First-principles data

compound & space group & case & functional & remark & result \\
\hline
orthorhombic In$_5$P$_4$Sb & Imm2 & - & r²SCAN & - & longest In–neighbour distance in the first coordination sphere 2.800 angstrom \\
monoclinic In$_5$P$_2$As$_3$ & Cm & 6 GPa & HSE06 & - & longest In–neighbour distance in the first coordination sphere 2.574 angstrom; change in cell volume -7.712 % \\
orthorhombic perovskite yttrium indium oxide & - & - & HSE06 & - & longest In–neighbour distance in the first coordination sphere 2.220 angstrom \\
monoclinic In$_2$GaAlP$_4$ & Cm & biaxially strained by -2.4% in the (100) plane & r²SCAN & - & longest In–neighbour distance in the first coordination sphere 2.548 angstrom; strain along the (100) plane normal 1.302 % \\
InGa2BSb4 & Pm & +3% biaxial strain in the (001) plane & r²SCAN & - & longest In–neighbour distance in the first coordination sphere 2.809 angstrom; strain along the (001) plane normal -1.431 % \\
calcium ferrite-type strontium indate & - & +2.4% [001] uniaxial strain & r²SCAN & - & longest In–neighbour distance in the first coordination sphere 2.239 angstrom \\
AgIn2NiBiSb & C2 & at 2 GPa & r²SCAN & - & longest In–neighbour distance in the first coordination sphere 3.772 angstrom; change in cell volume -2.632 % \\
Tl3In2Cl2Br3 & Cm & -1.2% biaxial strain in the (001) plane & HSE06 & - & longest In–neighbour distance in the first coordination sphere 3.373 angstrom; strain along the (001) plane normal 1.302 % \\
trigonal In$_4$N$_2$PSb & P3m1 & -3% (0001) biaxial strain, out-of-plane dimension fixed & r²SCAN & doubtful: the k-mesh, or the interpolation on it, may be too coarse & longest In–neighbour distance in the first coordination sphere 2.701 angstrom \\
monoclinic InAl$_3$N$_3$As & Pm & 4 GPa & r²SCAN & - & longest In–neighbour distance in the first coordination sphere 2.497 angstrom; change in cell volume -2.697 % \\
triclinic AlIn$_3$N$_2$PAs & P1 & -2% [001] uniaxial strain & HSE06 & - & longest In–neighbour distance in the first coordination sphere 2.212 angstrom; mean transverse strain ε$_{trans}$ 0.574 % \\
In3GaAsPSb2 & Cm & -1% biaxial strain in the (001) plane & r²SCAN & - & longest In–neighbour distance in the first coordination sphere 2.826 angstrom; strain along the (001) plane normal 0.838 % \\